Simulation summary

one Cs atom on free-standing monolayer 1T-PtS2 with one S vacancy in the upper face was studied in rev-vdW-DF2 on r²SCAN+rVV10 geometries (remark: the same calculation in r2SCAN+rVV10 missed its lab check), where its lowest-energy-site energy with respect to an adatom on the pristine monolayer equals -0.87 eV and its energy of the penetration transition state referenced to the adatom on the pristine sheet equals 5.43 eV.